DFT results

formula, space group, method, result
FeNi2Zn, Cmmm, r2SCAN, states at the Fermi level per eV per atom of its element (Fe 3d) 0.64; states at the Fermi level per eV per atom of its element (Ni 3d) 0.35; states at the Fermi level per eV per atom of its element (Zn 3d) 0.009
Al8 Ba3 La1, R3m, r2SCAN, states at the Fermi level per eV per atom of its element (Ba 5d) 0.39; states at the Fermi level per eV per atom of its element (La 5d) 0.54; states at the Fermi level per eV per atom of its element (La 4f) 0.075; states at the Fermi level per eV per atom of its element (Al 3p) 0.27
ThNi5, P6/mmm, r2SCAN, states at the Fermi level per eV per atom of its element (Th 6d) 0.39; states at the Fermi level per eV per atom of its element (Th 5f) 0.13; states at the Fermi level per eV per atom of its element (Ni 3d) 0.70
Ba1 Ga1 In1 Mg2, I4mm, r2SCAN, states at the Fermi level per eV per atom of its element (Ba 5d) 0.50; states at the Fermi level per eV per atom of its element (In 5s) 0.033; states at the Fermi level per eV per atom of its element (In 5p) 0.73; states at the Fermi level per eV per atom of its element (Ga 4s) 0.038; states at the Fermi level per eV per atom of its element (Ga 4p) 0.60
Hf2 Ir1 Rh1, Cmcm, r2SCAN, states at the Fermi level per eV per atom of its element (Hf 5d) 0.24; states at the Fermi level per eV per atom of its element (Rh 4d) 0.22; states at the Fermi level per eV per atom of its element (Ir 5d) 0.22
Ag6 Sb2 Sr1, P4/mmm, r2SCAN, states at the Fermi level per eV per atom of its element (Sr 4d) 0.24; states at the Fermi level per eV per atom of its element (Ag 4d) 0.048; states at the Fermi level per eV per atom of its element (Sb 5s) 0.043; states at the Fermi level per eV per atom of its element (Sb 5p) 0.53
Mg1 Sn1 Sr2, Fm-3m, r2SCAN, states at the Fermi level per eV per atom of its element (Sr 4d) 0.39; states at the Fermi level per eV per atom of its element (Sn 5s) 0.024; states at the Fermi level per eV per atom of its element (Sn 5p) 0.071
Au1 Cu1 Ga1, Ama2, r2SCAN, states at the Fermi level per eV per atom of its element (Cu 3d) 0.10; states at the Fermi level per eV per atom of its element (Au 5d) 0.078; states at the Fermi level per eV per atom of its element (Ga 4s) 0.13; states at the Fermi level per eV per atom of its element (Ga 4p) 0.30
lanthanum tungsten nitride, Amm2, r2SCAN, states at the Fermi level per eV per atom of its element (La 5d) 0.021; states at the Fermi level per eV per atom of its element (La 4f) 0.017; states at the Fermi level per eV per atom of its element (W 5d) 0.047; states at the Fermi level per eV per atom of its element (N 2p) 0.079
Cr1 F1 Se2 Si1, P4/mmm, r2SCAN, states at the Fermi level per eV per atom of its element (Cr 3d) 0.90; states at the Fermi level per eV per atom of its element (Si 3p) 0.17; states at the Fermi level per eV per atom of its element (Se 4p) 0.45; states at the Fermi level per eV per atom of its element (F 2p) 0.032
Co1 La2 Ni1 Si4, Amm2, r2SCAN, states at the Fermi level per eV per atom of its element (La 5d) 0.48; states at the Fermi level per eV per atom of its element (La 4f) 0.072; states at the Fermi level per eV per atom of its element (Co 3d) 0.77; states at the Fermi level per eV per atom of its element (Ni 3d) 0.38; states at the Fermi level per eV per atom of its element (Si 3p) 0.22
Mo2 Ta5, P-1, r2SCAN, states at the Fermi level per eV per atom of its element (Ta 5d) 0.91; states at the Fermi level per eV per atom of its element (Mo 4d) 0.59
Sr3LaAl3TaO12, Amm2, r2SCAN, states at the Fermi level per eV per atom of its element (Sr 4d) 0.035; states at the Fermi level per eV per atom of its element (La 5d) 0.048; states at the Fermi level per eV per atom of its element (La 4f) 0.032; states at the Fermi level per eV per atom of its element (Al 3p) 0.006; states at the Fermi level per eV per atom of its element (Ta 5d) 0.006; states at the Fermi level per eV per atom of its element (O 2p) 0.41
Y3Rh9Sn3P2, P-62m, r2SCAN, states at the Fermi level per eV per atom of its element (Y 4d) 0.35; states at the Fermi level per eV per atom of its element (Rh 4d) 0.35; states at the Fermi level per eV per atom of its element (Sn 5s) 0.085; states at the Fermi level per eV per atom of its element (Sn 5p) 0.19; states at the Fermi level per eV per atom of its element (P 3p) 0.23
Ba4 Co1 Cu7 O24 Sr4, Cm, r2SCAN, states at the Fermi level per eV per atom of its element (Ba 5d) 0.029; states at the Fermi level per eV per atom of its element (Sr 4d) 0.028; states at the Fermi level per eV per atom of its element (Cu 3d) 0.36; states at the Fermi level per eV per atom of its element (Co 3d) 0.31; states at the Fermi level per eV per atom of its element (O 2p) 0.71
BaNiAs2, Fmm2, r2SCAN, states at the Fermi level per eV per atom of its element (Ba 5d) 0.32; states at the Fermi level per eV per atom of its element (Ni 3d) 0.87; states at the Fermi level per eV per atom of its element (As 4s) 0.012; states at the Fermi level per eV per atom of its element (As 4p) 0.34